* SnLu4Ge3O14 (R-3m, #166): DFT-HSE06 (remark: doubtful: it includes the strain energy of another functional's geometry) energy of mixing from Lu2Sn2O7 and Lu2Ge2O7 in the Fd-3m structure 2.924 meV/atom